First-principles data

a 5-atom W cluster on monolayer MoSe2, lowest form found, unreacted with the surface by DFT (PBEsol) (remark: the same calculation in r2SCAN+rVV10 missed its lab check; rests on an intact structure that is metastable against reacting with the surface) -> binding energy per atom against isolated adatoms (positive if bound) 3.60 eV, energy to detach one atom as an isolated adatom 4.48 eV, energy to split into adsorbed clusters of 3 and 2 atoms 6.46 eV
In_4/GaN(10$\bar{1}$0) (clean surface), lowest form found, unreacted with the surface by DFT (PBEsol) (remark: the same calculation in r2SCAN+rVV10 missed its lab check) -> binding energy per atom against isolated adatoms (positive if bound) 0.46 eV, energy to detach one atom as an isolated adatom 0.86 eV, binding energy per atom against free atoms (positive if bound) 2.61 eV, energy to split into adsorbed clusters of 2 and 2 atoms 1.05 eV
a 3-atom Ni cluster on bare MgO(100), lowest form found, unreacted with the surface by r2SCAN+rVV10 (remark: this method missed its lab check) -> binding energy per atom against isolated adatoms (positive if bound) 1.05 eV, energy to detach one atom as an isolated adatom 1.54 eV, energy per atom relative to the bulk metal 2.26 eV, binding energy per atom against free atoms (positive if bound) 2.59 eV
2-atom Mo cluster on bare β-Si$_{3}$N$_{4}$(0001), lowest form found, unreacted with the surface by DFT (PBEsol) (remark: the same calculation in r2SCAN+rVV10 missed its lab check; an atom lies within the surface; the surface is metastable, as it has a lower form) -> binding energy per atom against isolated adatoms (positive if bound) 0.51 eV, energy to detach one atom as an isolated adatom 1.02 eV, energy per atom relative to the bulk metal 0.60 eV, binding energy per atom against free atoms (positive if bound) 6.52 eV
6-atom Ru cluster on bare β-Mo$_{2}$N(001), lowest form found, unreacted with the surface by RPBE (remark: the same calculation in r2SCAN+rVV10 missed its lab check; a larger cell may hold a lower, longer shape; rests on an intact structure that is metastable against reacting with the surface) -> binding energy per atom against isolated adatoms (positive if bound) 0.33 eV, energy to detach one atom as an isolated adatom 0.46 eV, energy to split into adsorbed clusters of 4 and 2 atoms 1.45 eV, energy to split into adsorbed clusters of 3 and 3 atoms 1.56 eV
a 3-atom Nb cluster on monolayer WSe2, lowest form found, unreacted with the surface by DFT (PBEsol) (remark: the same calculation in r2SCAN+rVV10 missed its lab check; a cluster changed between flat and heaped in this method) -> binding energy per atom against isolated adatoms (positive if bound) 2.18 eV, energy to detach one atom as an isolated adatom 3.89 eV, energy per atom relative to the bulk metal 3.27 eV
Ru5 cluster on freestanding monolayer MoS$_{2}$ with one in 16 top S atoms missing, lowest form found, unreacted with the surface by rev-vdW-DF2 (remark: the same calculation in r2SCAN+rVV10 missed its lab check; each separated part has a vacancy of its own) -> binding energy per atom against isolated adatoms (positive if bound) 0.02 eV, energy to split into adsorbed clusters of 3 and 2 atoms 1.07 eV
Ti_6 cluster on a 1T-HfS$_{2}$ monolayer, lowest form found, unreacted with the surface by r2SCAN+rVV10 (remark: this method missed its lab check; its magnetic state differs between methods) -> binding energy per atom against isolated adatoms (positive if bound) -0.19 eV, energy to detach one atom as an isolated adatom -0.11 eV, energy per atom relative to the bulk metal 0.92 eV, binding energy per atom against free atoms (positive if bound) 3.96 eV, energy to split into adsorbed clusters of 4 and 2 atoms 0.31 eV, energy to split into adsorbed clusters of 3 and 3 atoms -0.60 eV
Ta_2/4H-SiC(0001) with each topmost Si atom capped by one H, lowest form found, including any reaction with the surface by DFT (PBEsol) (remark: the same calculation in r2SCAN+rVV10 missed its lab check; it reacts with the surface, and a lower structure may well be missing) -> binding energy per atom against isolated adatoms (positive if bound) 1.27 eV, energy per atom relative to the bulk metal 3.10 eV, binding energy per atom against free atoms (positive if bound) 5.84 eV
W_4 supported on α-cristobalite SiO$_{2}$(101) at a surface NH$_{2}$ coverage of 4.9 nm⁻², lowest form found, unreacted with the surface by HSE06+D3(BJ)//r2SCAN+rVV10 (remark: the same calculation in r2SCAN+rVV10 missed its lab check; may include a change of the surface itself; rests on an intact structure that is metastable against reacting with the surface; the surface is metastable, as it has a lower form; the flat form isn't level) -> binding energy per atom against isolated adatoms (positive if bound) 3.01 eV, binding energy per atom against free atoms (positive if bound) 4.02 eV, energy to split into adsorbed clusters of 2 and 2 atoms 5.00 eV
Cu5 supported on H-capped Si(110), with a single H atom per top-layer Si atom, lowest form found, unreacted with the surface by DFT (PBEsol) (remark: the same calculation in r2SCAN+rVV10 missed its lab check; a larger cell may hold a lower, longer shape; rests on an intact structure that is metastable against reacting with the surface) -> binding energy per atom against isolated adatoms (positive if bound) 0.34 eV, energy to detach one atom as an isolated adatom -0.15 eV, energy per atom relative to the bulk metal 1.60 eV, binding energy per atom against free atoms (positive if bound) 2.47 eV
a 2-atom Ir cluster on Ru(0001), lowest form found, unreacted with the surface by RPBE (remark: the same calculation in r2SCAN+rVV10 missed its lab check) -> binding energy per atom against isolated adatoms (positive if bound) 0.16 eV, energy to detach one atom as an isolated adatom 0.31 eV, energy per atom relative to the bulk metal 0.95 eV, binding energy per atom against free atoms (positive if bound) 5.58 eV
a 5-atom Ti cluster on monolayer h-BN, lowest form found, unreacted with the surface by r2SCAN+rVV10 (remark: this method missed its lab check) -> binding energy per atom against isolated adatoms (positive if bound) 1.75 eV, energy to detach one atom as an isolated adatom 2.50 eV, energy per atom relative to the bulk metal 2.30 eV, binding energy per atom against free atoms (positive if bound) 2.58 eV, energy to split into adsorbed clusters of 3 and 2 atoms 3.47 eV
2-atom Ti cluster on bare TiN(111), ending in Ti, lowest form found, unreacted with the surface by DFT (PBEsol) (remark: the same calculation in r2SCAN+rVV10 missed its lab check; the slab's magnetism may be an artefact) -> binding energy per atom against isolated adatoms (positive if bound) 0.23 eV, energy to detach one atom as an isolated adatom 0.47 eV, energy per atom relative to the bulk metal 0.64 eV, binding energy per atom against free atoms (positive if bound) 5.18 eV
Al_2 on clean Ge(100)-p(2×2) with buckled dimers, lowest form found, unreacted with the surface by DFT (PBEsol) (remark: the same calculation in r2SCAN+rVV10 missed its lab check; may include a change of the surface itself) -> binding energy per atom against isolated adatoms (positive if bound) 0.59 eV, energy to detach one atom as an isolated adatom 1.19 eV, energy per atom relative to the bulk metal 0.22 eV, binding energy per atom against free atoms (positive if bound) 3.59 eV
cluster of 6 Co atoms on Ir(111), lowest form found, unreacted with the surface by RPBE (remark: the same calculation in r2SCAN+rVV10 missed its lab check; a larger cell may hold a lower, longer shape) -> binding energy per atom against isolated adatoms (positive if bound) 0.43 eV, energy to detach one atom as an isolated adatom 0.66 eV, energy per atom relative to the bulk metal 0.50 eV, binding energy per atom against free atoms (positive if bound) 3.85 eV, energy to split into adsorbed clusters of 4 and 2 atoms 1.15 eV, energy to split into adsorbed clusters of 3 and 3 atoms 0.69 eV
cluster of 4 Cu atoms on Ag(111), lowest form found, unreacted with the surface by r2SCAN+rVV10 (remark: this method missed its lab check) -> binding energy per atom against isolated adatoms (positive if bound) 0.40 eV, energy to detach one atom as an isolated adatom 0.74 eV, energy per atom relative to the bulk metal 0.98 eV, binding energy per atom against free atoms (positive if bound) 3.16 eV, energy to split into adsorbed clusters of 2 and 2 atoms 1.10 eV
Ag4 cluster adsorbed on clean alpha-Al$_{2}$O$_{3}$(0001), lowest form found, unreacted with the surface by r2SCAN+rVV10 (remark: this method missed its lab check; the flat form isn't level) -> binding energy per atom against isolated adatoms (positive if bound) 1.17 eV, energy to detach one atom as an isolated adatom 1.94 eV, energy per atom relative to the bulk metal 1.12 eV, binding energy per atom against free atoms (positive if bound) 2.06 eV, energy to split into adsorbed clusters of 2 and 2 atoms 0.94 eV
cluster of 3 Rh atoms on Mo(110) precovered with 0.5 ML of O at threefold sites in a (2×1) pattern, lowest form found, including any reaction with the surface by DFT (PBEsol) (remark: the same calculation in r2SCAN+rVV10 missed its lab check; it reacts with the surface, and a lower structure may well be missing) -> binding energy per atom against isolated adatoms (positive if bound) 0.65 eV, energy per atom relative to the bulk metal 0.42 eV, binding energy per atom against free atoms (positive if bound) 6.26 eV
silver cluster (n = 5) on a bare WC(0001) substrate with an tungsten-terminated surface, lowest form found, unreacted with the surface by DFT (PBEsol) (remark: the same calculation in r2SCAN+rVV10 missed its lab check) -> binding energy per atom against isolated adatoms (positive if bound) 0.12 eV, energy per atom relative to the bulk metal -0.06 eV, binding energy per atom against free atoms (positive if bound) 3.15 eV, energy to split into adsorbed clusters of 3 and 2 atoms 0.47 eV
5-atom Al cluster on θ-TaN(0001) terminated by one monolayer of NH in the next N positions, lowest form found, unreacted with the surface by DFT (PBEsol) (remark: the same calculation in r2SCAN+rVV10 missed its lab check; an idealized termination) -> binding energy per atom against isolated adatoms (positive if bound) -0.47 eV, energy per atom relative to the bulk metal 0.50 eV, binding energy per atom against free atoms (positive if bound) 3.31 eV, energy to split into adsorbed clusters of 3 and 2 atoms -0.32 eV
cluster of 2 Co atoms on Cu(100), lowest form found, unreacted with the surface by RPBE (remark: the same calculation in r2SCAN+rVV10 missed its lab check) -> binding energy per atom against isolated adatoms (positive if bound) 0.34 eV, energy to detach one atom as an isolated adatom 0.67 eV, energy per atom relative to the bulk metal 1.40 eV, binding energy per atom against free atoms (positive if bound) 2.95 eV
Ru_4/ZnO(10$\bar{1}$0) (wurtzite, bare surface), lowest form found, unreacted with the surface by DFT (PBEsol) (remark: the same calculation in r2SCAN+rVV10 missed its lab check; rests on an intact structure that is metastable against reacting with the surface; its magnetic state differs between methods) -> binding energy per atom against isolated adatoms (positive if bound) 2.36 eV, energy to detach one atom as an isolated adatom 3.49 eV, energy to split into adsorbed clusters of 2 and 2 atoms 2.92 eV
a 3-atom Ru cluster on Ta(110), lowest form found, unreacted with the surface by RPBE (remark: the same calculation in r2SCAN+rVV10 missed its lab check) -> binding energy per atom against isolated adatoms (positive if bound) -0.15 eV, energy to detach one atom as an isolated adatom -0.17 eV, energy per atom relative to the bulk metal -0.28 eV, binding energy per atom against free atoms (positive if bound) 6.26 eV